At the PET-MAD-S 1.6 (machine-learned potential) level, orthorhombic PNO in No. 24 (-1% biaxial strain in the (010) plane) shows an E_strain of 1.381 meV atom⁻¹ and a direction-averaged in-plane stress σip (positive for tension) of -1.888 GPa.
At the r²SCAN level, cubic BaTe in No. 221 (-1.5% biaxial strain in the (001) plane, other dimensions held) shows an E_strain of 5.588 meV atom⁻¹ and a direction-averaged in-plane stress σip (positive for tension) of -1.508 GPa.
At the PET-OMAD-S (machine-learned potential) level, orthorhombic ordered Si0.5Sn0.5 in No. 51 (+3.6% biaxial strain in the (001) plane) shows an E_strain of 15.42 meV atom⁻¹ and a direction-averaged in-plane stress σip (positive for tension) of 2.620 GPa.
According to HSE06, In2GaTe2Se in P-3m1 (-1.5% biaxial strain in the (11-20) plane) has an E_strain of 0.901 meV atom⁻¹ and a direction-averaged in-plane stress σip (positive for tension) of -0.445 GPa.
At the GAM level, In3Al2PSb4 in R3m (+1% biaxial strain in the (0001) plane) shows an E_strain of 1.607 meV atom⁻¹ and a direction-averaged in-plane stress σip (positive for tension) of 0.842 GPa.
According to CHGNet 0.3.0 (machine-learned potential), L12 Ni3Ge (-3% biaxial strain in the (111) plane) has an E_strain of 14.19 meV atom⁻¹ and a direction-averaged in-plane stress σip (positive for tension) of -7.488 GPa.
According to PBEsol, zircon-type LuVO4 in I41/amd (+0.8% biaxial strain in the (001) plane) has an E_strain of 1.319 meV atom⁻¹ and a direction-averaged in-plane stress σip (positive for tension) of 2.063 GPa.
According to r²SCAN, monoclinic V6Pb2BaO18 in No. 5 (+4.5% shear strain between [001] and [010]) has an E_strain of 2.033 meV atom⁻¹ and a shear stress τ of 0.958 GPa.
According to PET-OMAD-S (machine-learned potential), orthorhombic Ni3Nb in No. 59 (-1% uniaxial strain along [010]) has an E_strain of 1.114 meV atom⁻¹ and a stress along the uniaxial loading direction (positive for tension) of -2.995 GPa.
According to r²SCAN, ZnAlAsS in R3m (-3.6% biaxial strain in the (0001) plane) has an E_strain of 30.45 meV atom⁻¹ and a direction-averaged in-plane stress σip (positive for tension) of -6.573 GPa.
According to r²SCAN, CsRbLiRhBr6 in P3m1 (+1.5% biaxial strain in the (11-20) plane) has an E_strain of 1.201 meV atom⁻¹ and a direction-averaged in-plane stress σip (positive for tension) of 0.395 GPa.
At the PBEsol level, wurtzite MgSe (-4.5% biaxial strain in the (10-10) plane) shows an E_strain of 19.68 meV atom⁻¹ and a direction-averaged in-plane stress σip (positive for tension) of -2.615 GPa.